Computed values

Mg₂Zn₃S₂O₃ (#1)
functional: r2SCANh
energy relative to the composition-weighted average of Mg₂Zn₃O₅ and Mg₂Zn₃S₅ in their C2 forms: 65.57 meV atom⁻¹